First-principles data

Within PBE+D3(BJ), a neutral antimony self-interstitial (Sbᵢ) in Bi₅SbSeTe₅ (P3m1) (simulation box of 36 atoms) is found to have a largest displacement of a host atom of 1.683 Å. A neutral Zn interstitial in Zn2SSe (P-4m2) (32-atom cell) was studied in GGA-PBE, where its largest displacement of a host atom equals 0.123 Å. Within r²SCAN, a neutral arsenic self-interstitial (Asᵢ) in wurtzite InAs (simulation box of 36 atoms) is found to have a largest displacement of a host atom of 1.395 Å. Neutral lithium at an interstitial site (Liᵢ) in w-BN (biaxial ε∥ = +1.5% on (0001), 36 atoms/cell) was studied in GGA-PBEsol, where its largest displacement of a host atom equals 0.114 Å. Within GGA-PBE, a neutral sulfur self-interstitial (Sᵢ) in ordered CdS₀.₇₅Se₀.₂₅ (P3m1) (simulation box of 32 atoms) is found to have a largest displacement of a host atom of 1.161 Å. A neutral oxygen monovacancy (V(O)) (site 3 of 4) in HfSnSi₂O₈ (Cmm2) (simulation box of 24 atoms) was studied in GGA-PBE, where its largest displacement of a host atom equals 0.655 Å. A neutral selenium self-interstitial (Seᵢ) in zinc-blende MgSe (F-43m) (simulation box of 32 atoms) was studied in GGA-PBEsol, where its largest displacement of a host atom equals 1.225 Å. Neutral boron at an interstitial site (Bᵢ) in Hf₅CN₄ (R-3m) (simulation box of 30 atoms) was studied in GGA-PBE, where its largest displacement of a host atom equals 1.476 Å. Neutral oxygen at an interstitial site (Oᵢ) in NbVN₂ (Pmm2) (simulation box of 32 atoms) was studied in GGA-PBE, where its largest displacement of a host atom equals 0.682 Å. Within GGA-PBEsol, a neutral arsenic self-interstitial (Asᵢ) in marcasite-type RuAs₂ (simulation box of 24 atoms) is found to have a largest displacement of a host atom of 1.367 Å. A neutral boron monovacancy (V(B)) (site 2 of 2) in CoNiB₂ (Amm2) (simulation box of 24 atoms) was studied in GGA-PBE, where its largest displacement of a host atom equals 0.093 Å. Within GGA-PBEsol, neutral fluorine at an interstitial site (Fᵢ) in MgZnSi₂O₆ (R3) (simulation box of 40 atoms) is found to have a largest displacement of a host atom of 1.016 Å.